Calculated properties

RuPt2CuAl2 (space group P-4m2, no. 115), neutral Al self-interstitial, 24 atoms per supercell / r²SCAN / density of states within about 0.4 eV of the Fermi level: 0.593 states/eV per atom